Computed values

With r²SCAN, we obtain for GdPd2Ga3 in P6/mmm a mean atomic volume of 17.5 Å^3/atom. With r²SCAN, we obtain for Sc₃HfZn₄ in P4/mmm, tetragonal a mean atomic volume of 18.2 Å^3/atom.